We ran DFT (PBEsol) on CaGeO₇SiZr [P1] (remark: doubtful: the cell and its end members may not have kept one structure) and found that its formation energy referenced to the C2 phases of CaZrSi₂O₇ and CaZrGe₂O₇ is 0.889 meV/atom.